DFT (r2SCAN) run on orthorhombic IrSeTe (space group Pnma, No. 62) finished: shear elastic modulus = 54 GPa, Young modulus = 136 GPa
r2SCAN+U run on Ni4O3(O2) (space group R-3m) finished: shear elastic modulus = 93 GPa, Young modulus = 242 GPa
DFT (r2SCAN) run on cubic CsCu3S3 (space group Pm-3n, No. 223) finished: shear elastic modulus = 27 GPa, Young modulus = 71 GPa
DFT (r2SCAN) run on cubic LaRuSn3 (space group Pm-3n, No. 223) finished: shear elastic modulus = 37 GPa, Young modulus = 98 GPa
DFT (r2SCAN) run on Tl2Pd5Se6 (space group P42/mnm) finished: shear elastic modulus = 12 GPa, Young modulus = 34 GPa
r2SCAN+rVV10 run on trigonal BaCu2SiTe4 (space group P3121, No. 152) finished: shear elastic modulus = 23 GPa, Young modulus = 59 GPa
DFT (r2SCAN) run on monoclinic Ga7N8Sc (space group Cm, No. 8) finished: shear elastic modulus = 95 GPa, Young modulus = 244 GPa
r2SCAN+U run on Li16Hf8WMo7O48 (space group R3) finished: shear elastic modulus = 77 GPa, Young modulus = 189 GPa